Computed values

Compound; System; Method; Ge-N Wiberg bond order (bond to the leaving group); IAO charge on the central Ge atom [e]; IAO atomic charge on the departing N atom [e]
first transition state in the aqueous cleavage of the Ge-N bond of GeF3-NH2 (a cluster model of the oxidised surface of a nitride of Ge) by HF with H3O⁺; "3 further explicit waters, etchant at 1 mol/L, its parts already together, associative path; at this point: Ge-F forms and H transfer"; ωB97M-V/SMD//B3LYP-D4; 0.89; 1.94; -0.93